First-principles data

| Compound | Symmetry | System | Method | DOS within ~0.2 eV of E<sub>F</sub> [states/eV per atom] |
|---|---|---|---|---|
| Pt<sub>2</sub>YP<sub>2</sub> | #129 | - | HSE06 | 0.179 |
| Zn<sub>2</sub>CaSi<sub>2</sub> | #139 | constrained to the CaAu<sub>2</sub>Si<sub>2</sub> lattice | WC | 0.179 |